Calculated properties

Q: What does r²SCAN give for CoRuNiGa3 (space group I4/mmm) (remark: doubtful: it includes the strain energy of another functional's geometry)?
A: The excess enthalpy over a mechanical mixture of P4/mmm Co2NiGa3 and P4/mmm Ru2NiGa3 is -8.265 meV per atom.

Q: What does PET-OMat-S (machine-learned potential) give for the (100) facet of Cd4SnSe5 (space group I4/mmm) (8.1 Å thick)?
A: The E_surf is 0.15 J/m².

Q: What does r²SCAN give for the point defect Bi_{Se} in a sheet of ScAgP2Se6 (1 out of 18)?
A: The a-axis length is 6.544 Å, the z_max − z_min of the atomic positions is 3.922 Å, the mean distance between the dopant and the closest atom is 2.606 Å and the areal strain based on area per atom is 0.432 %.

Q: What does SOGGA give for Chevrel-phase YMo6S8?
A: The N(E) within ~0.4 eV of EF is 0.374 states/eV per atom.